Calculated properties

Formula	Case	Functional	Remark	Result
atomistic model 4 of SiO2 on the (001) surface of silicon	Si atom (bonded to 4 O at 1.53 to 1.69 Å; 1.5 Å from the defect's centre; 8.0 Å into the amorphous SiO2 from the other interface) at an O dangling bond (backed by one Si) (charge -1; 7.5 Å into the amorphous SiO2 from the interface) in a stack	PBEsol ΔSCF on HSE06 geometries	atoms' shifts narrowly missed their lab check; one small model of the interface; the frozen core made Si's shifts 12% too large in test molecules; includes this model's interface dipole	silicon 2p core-electron binding energy relative to its average inside the Si with the defect absent 0.78 eV; initial-state contribution to the Si 2p core-level shift relative to the mean line position inside the defect-free Si -1.62 eV; screening contribution to the Si 2p binding-energy shift with respect to the average inside the silicon without the defect 2.40 eV
SiO2/Si0.75Ge0.25(110) strained to Si	Si atom (bonded to 1 F at 1.60 Å and 3 Si at 2.34 to 2.36 Å; bonded to the added F; 0.8 Å into the Si0.75Ge0.25 from the interface) at a Si dangling bond (backed by three Si, a centre of the Pb family) with added F (charge 0; 0.1 Å into the Si0.75Ge0.25 from the interface) in a stack	r2SCAN ΔSCF on HSE06 geometries	atoms' shifts narrowly missed their lab check; one small model of the interface; the frozen core made Si's shifts 12% too large in test molecules	Si 2p XPS chemical shift relative to the average binding energy inside defect-free Si0.75Ge0.25 0.84 eV